We ran r²SCAN+rVV10 on Na2Hf(OH)6 (space group R-3) and found that its elastic stiffness constant C15 is 1.2 GPa.
We ran DFT (r2SCAN) on Co2Pd (space group Pnma) and found that its elastic stiffness constant C44 is 46.9 GPa, its elastic stiffness constant C55 is 50.4 GPa and its elastic stiffness constant C66 is 41.7 GPa.
We ran DFT (r2SCAN) on Y4Ga3Al (space group Pmm2) and found that its elastic stiffness constant C44 is 44.3 GPa, its elastic stiffness constant C55 is 45.6 GPa and its elastic stiffness constant C66 is 73.6 GPa.
When ThIr2Si2 (space group P4/nmm) is calculated with DFT (r2SCAN), the elastic stiffness constant C11 is 319 GPa, the elastic stiffness constant C12 is 137 GPa, the elastic stiffness constant C13 is 152 GPa, the elastic stiffness constant C33 is 318 GPa, the elastic stiffness constant C44 is 103 GPa and the elastic stiffness constant C66 is 84.9 GPa.
When CsMo2O2(PO4)(P2O7) (space group P2/c) is calculated with r²SCAN+U, the elastic stiffness constant C11 is 22.5 GPa, the elastic stiffness constant C12 is 9.0 GPa, the elastic stiffness constant C13 is 19.9 GPa, the elastic stiffness constant C22 is 85.1 GPa, the elastic stiffness constant C23 is 31.4 GPa and the elastic stiffness constant C33 is 93.4 GPa.
We ran DFT (r2SCAN) on GaAl2N3 (space group Cm) and found that its elastic stiffness constant C11 is 372 GPa, its elastic stiffness constant C12 is 110 GPa, its elastic stiffness constant C13 is 125 GPa, its elastic stiffness constant C22 is 393 GPa, its elastic stiffness constant C23 is 127 GPa and its elastic stiffness constant C33 is 370 GPa.
We ran DFT (r2SCAN) on Sr4Au2N (space group I4/mmm) and found that its elastic stiffness constant C11 is 76.6 GPa, its elastic stiffness constant C12 is 14.0 GPa, its elastic stiffness constant C13 is 27.3 GPa, its elastic stiffness constant C33 is 69.0 GPa, its elastic stiffness constant C44 is 14.5 GPa and its elastic stiffness constant C66 is 16.5 GPa.
We ran DFT (r2SCAN) on FeNiGe (space group P63/mmc) and found that its elastic stiffness constant C11 is 269 GPa, its elastic stiffness constant C12 is 172 GPa, its elastic stiffness constant C13 is 86.8 GPa, its elastic stiffness constant C33 is 306 GPa and its elastic stiffness constant C44 is 35.7 GPa.